Computed values

With r2SCAN+rVV10, we obtain for HfO2 (polar orthorhombic Pca2₁) doped with Gd on 6.25% of the cation sublattice and charge-balanced by vacancies on 1.56% of O sites ((001) film with ε_xx = ε_yy = -2% in the film plane, one quasirandom Hf30Gd2O63 supercell, monodomain, index 1 for the long axis, index 3 for the polarization direction relative to fluorite) (remark: not checked against measurements) a piezoelectric constant d33,f of a clamped film (along its normal) of -2.31 pm/V.

With RPBE ΔSCF on r2SCAN+rVV10 geometries, we obtain for a surface Co atom (bonded to 9 Co, and to O of the adsorbate; 0.1 Å above the adsorbate-free surface's top heavy atom; one of 4 alike) beside intact adsorbed MoO2Cl2 on clean Co(0001) surface (surface coverage 1.19 nm⁻²) (remark: its lab check passed, but had no case like this; partly dissociated, with a bond stretched by over 18%; its calibration, in a metal, may not carry over; at best metastable, as a reacted form is lower; about the mean of a spin-split line) a core-level Co 2p3/2 binding energy (from the Fermi level, calibrated to one measured line) of 778.12 eV.

With r2SCAN+rVV10//rev-vdW-DF2, we obtain for the reaction SiCl2OC(CH3)(CHC(CH3)(O))* → acac* + SiCl2* on Ru/Si-terminated CsCl-type RuSi(110) (acac: acetylacetonate) (remark: not checked against measurements) a reaction energy (each species adsorbed separately) of 0.77 eV.

With LDA, we obtain for Pca2₁ ZrO2 with 6.25% Ti on the cation sites ((001) film with ε_xx = ε_yy = -3% in the film plane, one quasirandom Zr30Ti2O64 supercell, monodomain, index 1 for the long axis, index 3 for the polarization direction relative to fluorite) (remark: not checked against measurements; functionals disagree widely) a piezoelectric constant e33 of -0.77 C/m².

Calculations on GeO2 (rutile) (stress-free, space group P42/mnm, the ideal rutile cell's axes a ≤ b, single domain at 0 K and fixed strain) with LDA (remark: the same calculation in r2SCAN+rVV10 missed its lab check) yield a permittivity between fields of ±1 MV/cm (along b) of 14.3, a polarization induced by 1 MV/cm (along b) of 1.18 μC/cm² and an energy density stored at 1 MV/cm (along b) of 0.59 J/cm³.

With transition-state theory on r2SCAN+rVV10, we obtain for the reaction Al-O + NH3 → Al-NH2 + H-O of one molecule with one Al-O bond in amorphous Al2O3 (at one 1.77 Å bond picked as typical, with the attacked Al bonded to 4 O, and the leaving O to 3 Al at angles of 115° and 118° to the bond) (remark: not checked against measurements; a learned potential made the glass; other bonds change too; may be several orders of magnitude too high; the search is unsure in glasses with a metal; rough, as the saddle's unstable mode wasn't resolved; the attacked bond doesn't fully break; a higher saddle may lie on the way; no tunnelling or back reaction) a log10 of the rate per bond in s⁻¹ (in equilibrium with the gas at 1 bar, 25 °C) of -38.4.

Calculations on the reaction [C5H9O2]* + Hf(NMe2)4 → NMe2* + [C5H9O2]Hf(NMe2)3 (Hf(NMe2)4 = tetrakis(dimethylamido)hafnium) at a full inhibitor layer of pivalic acid (bound by tBuCOOH + OH* → C5H9O2* + H2O; 2.8 per nm²) on a-SiO2 with a surface OH coverage of 4.1 per nm² (surface cell area 1.45 nm², p = 10 Pa) with transition-state theory on ωB97M-V//r2SCAN+rVV10 (remark: not checked against measurements; an unconfirmed saddle; one patch of a glass that a learned potential made; the slab has a lower form; with estimated vibrations) yield a log10 of the net rate per site in s⁻¹, ignoring competing reactions (150 °C) of -15.8, a log10 of the net rate per site in s⁻¹, ignoring competing reactions (250 °C) of -14.2 and a log10 of the net rate per site in s⁻¹, ignoring competing reactions (350 °C) of -13.2.

With PBEsol ΔSCF on r2SCAN+rVV10 geometries, we obtain for a Cl atom (bonded to Si, and to Ni of the surface; one of 2 alike) of intact adsorbed SiH2Cl2 on pristine (010) facet of Pnma NiSi (smallest lattice constant b) (surface coverage 0.89 nm⁻²) (remark: not checked against measurements; the thin slab distorts; the surface is metastable, as it has a lower form; at best metastable, as a reacted form is lower) a core-level Cl 2p3/2 binding-energy shift (relative to Cl bonded to Si in gaseous SiH2Cl2, after adding the adsorbate-free surface's work function) of -3.11 eV.